First-principles data

| formula | system | theory | remark | quadrupole coupling C_Q of ⁶⁷Zn [MHz] |
|---|---|---|---|---|
| am-InGaZnO4 | Zn atom (bonded to 4 O at 1.93 to 2.07 Å), defect-free, quenched sample 6 | r2SCAN with semicore states | such values missed their lab check; a learned potential made the glass | 20.1 |